First-principles data

With r²SCAN, we obtain for RbCaBr3 (Pnma) a volume of 34 Å³ per atom. Calculations on Tl3SiTe3 (P-1) with r2SCAN+rVV10 yield a formation energy of -0.3 eV per atom. With r²SCAN, we obtain for FeGdSi (P4/nmm) a volume of 18 Å³ per atom. Calculations on Ag3PSe4 (Pmn2_1) with r²SCAN yield an energy given off on taking up O2 of 5.54 eV per molecule and a mass that the first step takes up as O2 of 4.5 %. Calculations on Sc2TiO5 (Cmcm) with AFQMC on cohesion (against r2SCAN) yield a correction by AFQMC to the cohesive energy of -0.15 eV per atom. With r²SCAN, we obtain for Hf3O8Sn (P2) a density of 8.90 g/cm³, an energy above competing phases of 34 meV/atom and a cohesive energy of 7.04 eV/atom. Calculations on Fe3GeNi12 (P4/mmm) with r²SCAN yield a shear modulus of 103 GPa and a Young's modulus of 265 GPa. Calculations on CuGeO3 (copper germanate) (P2_1/c) with r2SCAN+U yield a formation energy of -1.4 eV per atom. With r²SCAN, we obtain for HgSe4SiTl2 (100) (I-42m) a surface energy of 0.2 J/m². Calculations on Co2FeSi (Fm-3m) with r2SCAN, Reuss's bound at 300 K yield a Reuss bulk modulus at 300 K by r2SCAN of 217.6 GPa. With DD-r2SCANH, we obtain for calcite-type scandium borate a calculated band gap of 7.8 eV. Calculations on CoCuGe2Mn (P3m1) with r²SCAN yield a density of 7.62 g/cm³, an energy above competing phases of 63 meV/atom, a cohesive energy of 4.00 eV/atom and a states at Fermi level of 0.33 per eV per atom. Calculations on RbKSiO3 (Ama2) with diffusion Monte Carlo on cohesion (with LDA's fixed nodes) yield a cohesive energy by diffusion Monte Carlo of 4.95 eV per atom. With r²SCAN, we obtain for Br3RbV (P6_3/mmc) a net magnetic moment of 0.0 μB per atom. With r2SCAN+rVV10, we obtain for Zn2SnS4 (I-42m) a shear modulus of 26 GPa and a Young's modulus of 64 GPa. With r²SCAN, we obtain for AsBCa3O3 (P6_3/mmc) a formation energy of -2.6 eV per atom. Calculations on K3OBr (Pm-3m) with diffusion Monte Carlo on cohesion (with LDA's fixed nodes, against r2SCAN) yield a correction by diffusion Monte Carlo to the cohesive energy of 0.00 eV per atom. Calculations on AlO9V3 (C2/c) with HSE06 yield a calculated band gap of 3.9 eV. Calculations on CoF6NiRb (Imma) with a test of r2SCAN+U's magnetic order (no splitting calculated) (remark: not an altermagnet) yield a mean altermagnetic splitting in HSE06 of 0.000 eV. Calculations on Fe5Si3 (R-3m) with r²SCAN yield a density of 7.24 g/cm³, an energy above competing phases of 17 meV/atom, a cohesive energy of 4.90 eV/atom and a states at Fermi level of 0.15 per eV per atom. In the lab, Fe5Si3 (hexagonal, P63/mcm) shows a density of 6.55 g/cm³. With r²SCAN, we obtain for AuNiSn (P6_3/mmc) a net magnetic moment of 0.0 μB per atom. With r²SCAN, we obtain for Gd3InO6 (11-23) (R-3) a surface energy of 1.2 J/m². With r²SCAN, we obtain for C4RuSc3 (Immm) a bulk modulus of 193 GPa. With r²SCAN, we obtain for ScPdGa (Pnma) a bulk modulus of 115 GPa. With r²SCAN, we obtain for Cu3Ga3Se8Si (P-4) (remark: the crystal is unstable) an energy to give off solid Se of 0.75 eV per Se atom. Calculations on Al4CoLa (Pmma) with r2SCAN+DMFT at 600 K with a fixed double counting yield a magnetic ions' share of the states at the poorer edge of the gap by DMFT, taken as 0 if there is no gap or a wide band sets it of 0.00 %. With r²SCAN, we obtain for BiCrO6Te (P-31c) a shear modulus of 71 GPa and a Young's modulus of 185 GPa. With r²SCAN, we obtain for C15b Laves phase Cu4MgSn a shear modulus of 64 GPa and a Young's modulus of 162 GPa. With AFQMC on the volume (with the RPA's size correction), we obtain for Mg2SSe (P-4m2) a volume by AFQMC of 24.19 Å³ per atom, a correction by AFQMC to the volume of -0.1 % and a bulk modulus by AFQMC of 57 GPa. Calculations on Co2Fe13 (201) (C2/m) with r²SCAN yield a surface energy of 2.7 J/m². With r²SCAN, we obtain for In3NbTi4 (Cmmm) a density of 7.08 g/cm³, an energy above competing phases of 12 meV/atom, a cohesive energy of 4.27 eV/atom and a states at Fermi level of 0.37 per eV per atom. With HSE06, we obtain for InMg2N4Sb (Pmn2_1) a calculated band gap of 2.2 eV.